According to GGA-PBEsol, Ni diffusion along the Σ9 (221)[1-10] symmetric tilt grain boundary in fcc Cu (remark: the same calculation in r2SCAN missed its lab check) has an activation energy Q for diffusion parallel to [1-10], incl. any defect formation of 1.16 eV, an activation energy Q for diffusion parallel to [11-4], incl. any defect formation of 1.16 eV, an activation energy difference relative to bulk diffusion, along the easiest direction of -1.22 eV and a lowest grain-boundary diffusion activation energy relative to bulk, including the segregation energy of -1.21 eV.